[DFT (r2SCAN)] K4Nb2Si8O23 in P-1: effective mass of holes at 7° to the b-axis = 8.0 m_0, hole mass m_h at 17 degrees from [101] = 28 m_0
[DFT (r2SCAN)] Y5MgIn6 in Immm: interband ε_2 at 3 eV = 13, interband ε_2 at 5 eV = 7.0
[hybrid DFT (HSE06)] BaCa2Bi2O7 in I4/mmm: theoretical band gap with SOC = 0.00 eV
[DFT (r2SCAN)] PdAu3Bi4 in Pmm2: density of states at the Fermi energy including spin-orbit interaction = 0.49 per eV per atom
[DFT (r2SCAN)] Sr3Al3Ge2 in Cmcm: average interband ε₂ between 800 and 2500 nm = 17
[r²SCAN + SOC] C14H22N2NiO4S4 in P-1: electronic band gap at the r2SCAN+SOC level = 1.33 eV
[DFT (r2SCAN)] Na4CdH6 in Cc: effective mass of electrons at an angle of 2° to the crystallographic c axis = 0.95 m_0, conduction-band effective mass 2° off the bc-plane normal = 2.0 m_0, electron effective mass along b = 2.3 m_0
[DFT (r2SCAN)] YNiSiC in P4/nmm: NN Si–C separation = 1.79 Å, NN Ni–Si separation = 2.29 Å, NN Y–C separation = 2.40 Å
[DFT (r2SCAN)] MgTi2Ir2CuAl2 in P-4m2: average volume per atom = 14.5 A^3/atom
[DFT (r2SCAN)] Ca2PuIr2 in Immm: mean Bader effective charge Q_B of Ca = 1.33 e, mean Bader effective charge Q_B of Pu = 0.75 e, mean Bader effective charge Q_B of Ir = -1.71 e
[DFT (r2SCAN)] SrBiPtO6 in P312: PDOS(E_F) of strontium 4d orbitals per eV per atom of Sr = 0.049, PDOS(E_F) of bismuth 6s orbitals per eV per atom of Bi = 0.018, PDOS(E_F) of bismuth 6p orbitals per eV per atom of Bi = 0.041, PDOS(E_F) of platinum 5d orbitals per eV per atom of Pt = 1.28, PDOS(E_F) of oxygen 2p orbitals per eV per atom of O = 0.41
[DFT (r2SCAN)] CaMoON2 in P1: DOS effective mass m_d* of the conduction band = 1.6 m_0, conduction-band effective DOS at 300 K = 5.1e+19 cm⁻³, E_CB2 − E_CB1 = 0.48 eV, valence-band hole effective mass = 1.8 m_0, density-of-states mass m_d* for holes = 3.4 m_0, N_V (300 K) = 1.6e+20 cm⁻³
[hybrid DFT (HSE06)] LiMnHP2O7 in P-1: largest unsigned sphere-projected magnetic moment among manganese sites = 4.22 μB
[r²SCAN+rVV10] C32H28N2S4 in P-1: effective mass of holes at 10° to the bc-plane normal = 8.2 m_0, hole mass m_h at 7 degrees from [011] = 12 m_0
[r²SCAN+rVV10] AgPbMgCl5 in C2/c: mean Bader effective charge Q_B of Ag = 0.62 e, mean Bader effective charge Q_B of Pb = 1.37 e, mean Bader effective charge Q_B of Mg = 1.74 e, mean Bader effective charge Q_B of Cl = -0.75 e
[GW (G0W0 from r²SCAN)] Zn2In2S5 in R3m: theoretical energy band gap = 1.10 eV [measured: band gap = 2.7 eV (IIIa, 300 K, direct, E perpendicular to c, absorption)]